Computed values

Q: What does r2SCAN meta-GGA give for YNi4Au (space group F-43m)?
A: The volume-normalized absorption cross section of a small nanosphere in water (400–700 nm) is 20 μm²/μm³ and the volume-normalized absorption cross section of a small nanosphere in water (700–1350 nm) is 3.6 μm²/μm³.

Q: What does r2SCAN meta-GGA give for LaYPd (space group P2₁/c)?
A: The plasma frequency is 1.85 eV, the Fermi velocity v_F (rms) is 2.01 ×10⁵ m/s, the ρ_0λ product is 31.7 ×10⁻¹⁶ Ω m², the ω_p,min is 1.60 eV, the max. plasma freq. is 2.19 eV and the ρ × λ (best axis) is 23.5 ×10⁻¹⁶ Ω m².

Q: What does r2SCAN meta-GGA give for A15 Nb₃In?
A: The minimum Nb–Nb interatomic distance is 2.65 angstrom and the minimum Nb–In interatomic distance is 2.97 angstrom.

Task: estimate the r2SCAN meta-GGA result for BeSb2O6 (space group P42/mnm).
Answer: density-of-states mass of conduction electrons 0.32 m₀, N_C (300 K) 4.5e+18 per cm³, energy separation to the next conduction band 2.11 eV, effective mass of holes 1.4 m₀, valence band DOS mass 1.4 m₀ and valence band effective density of states N_v at 300 K 4e+19 per cm³

Task: estimate the r2SCAN meta-GGA result for Pd₄Cu₂Ga (space group P1).
Answer: avg. Bader vol. (Pd) 15.6 Å³, avg. Bader vol. (Cu) 11.5 Å³ and avg. Bader vol. (Ga) 11.7 Å³

Task: estimate the r2SCAN meta-GGA result for Pd₂AgBi₂ (space group Immm).
Answer: ε_2^inter(3 eV) 15 and ε_2^inter(5 eV) 7.1

Q: What does r2SCAN meta-GGA give for Ba₂AgZn₆Al (space group C2/m)?
A: The maximum ρλ over the transport axes is 38.6 ×10⁻¹⁶ Ω m².

Q: What does r2SCAN meta-GGA give for strontium oxide (space group P6₃/mmc)?
A: The energy separation between the two highest valence bands is 0.71 eV.

Q: What does r2SCAN meta-GGA give for Nb5Te (space group Cmmm)?
A: The average Nb Bader charge is 0.22 e and the average Te Bader charge is -1.08 e.

Q: What does r2SCAN meta-GGA give for SrSc₄Cu₅ (space group P4/mmm)?
A: The L* is 70, the redness (a*) is 6, the CIELAB b* is 11 and the CIE 1976 a,b chroma is 12.

Task: estimate the r²SCAN+rVV10 result for CsBePaS₄ (space group P2₁/m).
Answer: hole effective mass along b 0.24 m₀ and m_h* along a 1.4 m₀

Task: estimate the r2SCAN meta-GGA result for Nb₈Co₂RhSb₄ (space group I4̄2m).
Answer: magnitude of e²qQ/h at the Sb site 83.2 MHz and highest ν_NQR(Sb) 24.9 MHz

Q: What does r2SCAN meta-GGA give for ThIr2Zn2 (space group P4/mmm)?
A: The plasma frequency is 4.44 eV, the Fermi velocity v_F (rms) is 6.14 ×10⁵ m/s, the ρ_0λ product is 16.2 ×10⁻¹⁶ Ω m², the ω_p,min is 3.67 eV, the max. plasma freq. is 4.78 eV and the ρ × λ (best axis) is 13.9 ×10⁻¹⁶ Ω m².

Task: estimate the r²SCAN+U shifted to the HSE06 gap result for MnBO₃ (space group P2₁/m).
Answer: refractive index n at 34° from [100] (λ = 589 nm) 1.92, RI at 589 nm (along b) 2.19 and refractive index n for 589 nm light polarised at 17° to the c axis 2.24

Task: estimate the r2SCAN meta-GGA result for Ba₃Sr₅Ti₈O₂₄ (space group P4/mmm).
Answer: energy above the convex hull 5 meV/atom, crystal binding energy relative to isolated atoms 6.45 eV/atom and volumetric mass density 5.49 g/cm³

Q: What does r²SCAN+rVV10 give for Sr₈RhAg₂ (space group C2/m)?
A: The volumetric mass density is 3.56 g/cm³.

Q: What does r2SCAN meta-GGA give for LaRh₃Si₂ (space group Imma)?
A: The D(E_F) is 0.16 per eV per atom.

Q: What does r2SCAN meta-GGA give for ThCr2Si2-type RbCo2Se2 (space group I4/mmm)?
A: The magnetic moment is 0.00 μ_B/atom.

Q: What does r2SCAN meta-GGA give for Ru2TiSi (space group P4/mmm)?
A: The EFG V_zz (Ru) is -3.48 ×10²¹ V/m², the EFG asymmetry parameter η at the Ru site is 0.54, the magnitude of e²qQ/h at the Ru site is 38.7 MHz, the highest ν_NQR(Ru) is 11.1 MHz, the EFG V_zz (Ti) is -2.15 ×10²¹ V/m² and the EFG asymmetry parameter η at the Ti site is 0.00.

Task: estimate the r2SCAN meta-GGA result for Ba₃Ag₂Ga₂ (space group C2/m).
Answer: cell volume per atom 33.3 A^3/atom

Task: estimate the r2SCAN meta-GGA result for PdUSe₃ (space group Pnma).
Answer: ε_2^inter(3 eV) 9.8 and ε_2^inter(5 eV) 8.4

Task: estimate the r2SCAN meta-GGA result for SrPdAu11 (space group C2/m).
Answer: stiffness coefficient c11 139 GPa, stiffness coefficient c12 104 GPa, stiffness coefficient c13 104 GPa, stiffness coefficient c22 151 GPa, stiffness coefficient c23 129 GPa and stiffness coefficient c33 157 GPa

Q: What does r2SCAN meta-GGA give for Sr₂Pd₄GaGe₃ (space group P4̄m2)?
A: The D(E_F) is 0.51 per eV per atom.

Q: What does r2SCAN meta-GGA give for K2GaB5O10·4H2O (space group C2221)?
A: The average K Bader charge is 0.90 e, the average Ga Bader charge is 2.01 e, the average H Bader charge is 0.60 e, the average B Bader charge is 2.42 e and the average O Bader charge is -1.48 e.